DFT results

r2SCAN predicts that an O atom (of a hydroxyl; neighbours In at 2.15 Å (which has 5 O), In at 2.38 Å (4 O); H at 0.968 Å; 0.97 Å from the defect) at interstitial H (charge -1; as a hydroxyl; nearest metals In at 2.8 Å, In at 2.8 Å, In at 3.0 Å, In at 3.0 Å and In at 3.2 Å) in amorphous In-Ga-O with In:Ga = 2:1 (remark: not checked against measurements; a learned potential made the glass; metals trap two of the electrons, and in HSE06 such forms are almost never as stable as charge +1; includes a lasting rearrangement of the glass; without the cell's charged background, about 0.2 eV higher per unit of positive charge; with the core hole its sign may differ) has an initial-state chemical shift of the O 1s binding energy from its mean in the defect-free film of 0.00 eV and an O 1s binding energy shift without final-state effects, relative to the same atom in the absence of the defect of -0.22 eV. r2SCAN predicts that an O atom (bonded to 1 In and 2 Ga; 3.40 Å from the defect) at an O vacancy (charge 0; the missing O was bonded to 1 In, 2 Ga and 1 Zn; nearest metals In at 1.6 Å, Ga at 2.0 Å, Zn at 2.1 Å, Ga at 2.2 Å and Zn at 3.6 Å) in non-crystalline In–Ga–Zn oxide with [In]:[Ga]:[Zn] = 1:3:2 (remark: not checked against measurements; a learned potential made the glass; with the core hole its sign may differ) has an initial-state chemical shift of the O 1s binding energy from its mean in the defect-free film of 0.11 eV and an O 1s binding energy shift without final-state effects, relative to the same atom in the absence of the defect of 0.13 eV. r2SCAN gives an O atom (bonded to 3 Ga; 2.75 Å from the defect) at interstitial H (charge +1; as a hydroxyl; nearest metals Ga at 2.4 Å, Ga at 2.7 Å, Ga at 3.1 Å, Ga at 3.3 Å and Ga at 3.3 Å) in amorphous form of Ga2O3 (remark: not checked against measurements; a learned potential made the glass; without the cell's charged background, about 0.2 eV higher per unit of positive charge; with the core hole its sign may differ) an initial-state chemical shift of the O 1s binding energy from its mean in the defect-free film of 0.32 eV and an O 1s binding energy shift without final-state effects, relative to the same atom in the absence of the defect of 0.01 eV. r2SCAN predicts that an O atom (bonded to 3 In and 1 Zn; 2.72 Å from the defect) at an O vacancy holding two H (charge 0; as two H on metals; the missing O was bonded to 2 In and 1 Zn; nearest metals Zn at 2.0 Å, In at 2.2 Å, In at 2.5 Å, Zn at 2.7 Å and In at 3.5 Å) in amorphous In-Zn-O with In:Zn = 5:1 (remark: not checked against measurements; a learned potential made the glass; includes a lasting rearrangement of the glass; with the core hole its sign may differ) has an initial-state chemical shift of the O 1s binding energy from its mean in the defect-free film of 0.03 eV and an O 1s binding energy shift without final-state effects, relative to the same atom in the absence of the defect of 0.00 eV. r2SCAN gives an O atom (bonded to 4 In; 2.53 Å from the defect) at interstitial H (charge -1; as H on metal; nearest metals In at 1.9 Å, In at 2.0 Å, In at 2.6 Å, In at 3.2 Å and In at 3.5 Å) in amorphous In-Zn-O with In:Zn = 1:1 (remark: not checked against measurements; a learned potential made the glass; usually not the lowest form at this charge; without the cell's charged background, about 0.2 eV higher per unit of positive charge; with the core hole its sign may differ) an initial-state chemical shift of the O 1s binding energy from its mean in the defect-free film of 0.14 eV and an O 1s binding energy shift without final-state effects, relative to the same atom in the absence of the defect of -0.17 eV. r2SCAN gives an O atom (bonded to 4 In; 3.75 Å from the defect) at an O vacancy holding one H (charge -1; as H on metal; the missing O was bonded to 4 In; nearest metals In at 1.7 Å, In at 1.9 Å, In at 2.6 Å, In at 2.6 Å and In at 4.0 Å) in non-crystalline In–Ga–Zn oxide with [In]:[Ga]:[Zn] = 10:1:1 (remark: not checked against measurements; a learned potential made the glass; it may ionize in a larger cell; metals trap two of the electrons, and in HSE06 such forms are almost never as stable as charge +1; without the cell's charged background, about 0.2 eV higher per unit of positive charge; with the core hole its sign may differ) an initial-state chemical shift of the O 1s binding energy from its mean in the defect-free film of -0.05 eV and an O 1s binding energy shift without final-state effects, relative to the same atom in the absence of the defect of -0.04 eV. r2SCAN predicts that an O atom (bonded to 4 Zn; 3.90 Å from the defect) at an O vacancy holding one H (charge +1; as H on metal; the missing O was bonded to 1 In and 3 Zn; nearest metals In at 1.8 Å, Zn at 2.1 Å, Zn at 2.2 Å, Zn at 2.2 Å and In at 3.3 Å) in amorphous In-Zn-O with In:Zn = 1:3 (remark: not checked against measurements; a learned potential made the glass; without the cell's charged background, about 0.2 eV higher per unit of positive charge; with the core hole its sign may differ) has an initial-state chemical shift of the O 1s binding energy from its mean in the defect-free film of -0.73 eV and an O 1s binding energy shift without final-state effects, relative to the same atom in the absence of the defect of -0.14 eV. r2SCAN gives an O atom (neighbours Ga at 1.83 Å (which has 4 O), Zn at 2.11 Å (5 O), In at 2.24 Å (6 O), In at 2.33 Å (6 O)) in a-InGaZnO4 model prepared by cooling at 3 K/ps (defect-free quenched configuration #6) (remark: not checked against measurements; a learned potential made the glass) an initial-state chemical shift of the O 1s binding energy from its mean in the defect-free film of -0.06 eV. r2SCAN gives an O atom (bonded to 1 In and 2 Zn; 3.71 Å from the defect) at interstitial H (charge -1; as a hydroxyl; nearest metals Zn at 2.4 Å, Ga at 2.4 Å, Zn at 2.4 Å, Zn at 2.7 Å and Ga at 3.1 Å) in non-crystalline In–Ga–Zn oxide with [In]:[Ga]:[Zn] = 2:1:3 (remark: not checked against measurements; a learned potential made the glass; it may ionize in a larger cell; metals trap two of the electrons, and in HSE06 such forms are almost never as stable as charge +1; without the cell's charged background, about 0.2 eV higher per unit of positive charge; with the core hole its sign may differ) an initial-state chemical shift of the O 1s binding energy from its mean in the defect-free film of -0.32 eV and an O 1s binding energy shift without final-state effects, relative to the same atom in the absence of the defect of -0.12 eV. r2SCAN gives an O atom (bonded to 1 Ga and 2 Zn; 3.30 Å from the defect) at interstitial H (charge -1; as a hydroxyl; nearest metals Ga at 2.5 Å, Ga at 2.5 Å, Ga at 2.5 Å, Zn at 2.6 Å and Ga at 3.2 Å) in amorphous Ga-Zn-O with Ga:Zn = 5:1 (remark: not checked against measurements; a learned potential made the glass; metals trap two of the electrons; without the cell's charged background, about 0.2 eV higher per unit of positive charge; with the core hole its sign may differ) an initial-state chemical shift of the O 1s binding energy from its mean in the defect-free film of -0.55 eV and an O 1s binding energy shift without final-state effects, relative to the same atom in the absence of the defect of 0.03 eV. r2SCAN predicts that an O atom (bonded to 2 Ga and 1 Zn; 3.06 Å from the defect) at interstitial H (charge +1; as a hydroxyl; nearest metals Ga at 2.3 Å, Zn at 2.6 Å, Zn at 2.6 Å, Ga at 3.0 Å and Zn at 3.3 Å) in amorphous Ga-Zn-O with Ga:Zn = 2:1 (remark: not checked against measurements; a learned potential made the glass; without the cell's charged background, about 0.2 eV higher per unit of positive charge; with the core hole its sign may differ) has an initial-state chemical shift of the O 1s binding energy from its mean in the defect-free film of -0.33 eV and an O 1s binding energy shift without final-state effects, relative to the same atom in the absence of the defect of -0.06 eV. r2SCAN predicts that an O atom (bonded to 1 In, 1 Ga and 2 Zn; 3.28 Å from the defect) at interstitial H (charge -1; as H on metal; nearest metals Zn at 1.6 Å, Zn at 1.8 Å, In at 2.6 Å, Ga at 3.1 Å and Ga at 3.4 Å) in amorphous In-Ga-Zn oxide (In:Ga:Zn = 2:3:1) (remark: not checked against measurements; a learned potential made the glass; usually not the lowest form at this charge; includes a lasting rearrangement of the glass; without the cell's charged background, about 0.2 eV higher per unit of positive charge; with the core hole its sign may differ) has an initial-state chemical shift of the O 1s binding energy from its mean in the defect-free film of 0.16 eV and an O 1s binding energy shift without final-state effects, relative to the same atom in the absence of the defect of -0.06 eV.